HfTiO4 (Pmc21), Nb substituting for Hf, 1 in 4 by r²SCAN (remark: doubtful: the moment doesn't fit the electron count, so bands are partly filled on this k-mesh) -> total spin moment per cell 0.783 μB, max. atomic spin moment m_s 0.160 μB
trigonal Ge2SbAsTe5 (P3m1) by rev-vdW-DF2 -> cell length a 4.212 Å, cell parameter along the c axis 16.89 Å
orthorhombic TiW2 (Cmmm), neutral W_Ti, cell size N_atoms = 36 by PBE -> largest displacement of a host atom 0.022 Å
monoclinic Ag (100) (C2/m), 5.9 Å thick by PBE -> N(E) within ~0.2 eV of E_F 0.395 states/eV per atom
3R-CaSi2 (10-11) (R-3m), 19.4 Å thick by revPBE -> work function 3.66 eV
hexagonal Al2CO (11-20) (P-6m2), 10.4 Å thick by PBE -> average nearest-neighbor distance 1.950 Å, film thickness (nucleus to nucleus) 8.979 Å, smallest interatomic separation 1.889 Å
tetragonal TiVO4 (P-42_1m) by MACE-MPA-0 (machine-learned potential) -> average volume per atom 10.5 A^3/atom
CdO (F-43m), (110) surface, 7.2 Å film by SevenNet-0 (machine-learned potential) -> E_surf 0.65 J m-2; vs observed: CdO (Fm-3m): mean surface energy 0.5 J/m² (rough surface enthalpy from heat of dissolution of powder, heat of solution calorimetry)